formula & space group & method & closest Ga–S contact distance [Å] & closest Mn–S contact distance [Å] & closest Y–S contact distance [Å] \\
\hline
Y3MnGaS7 & P63 & r2SCAN & 2.25 & 2.50 & 2.76 \\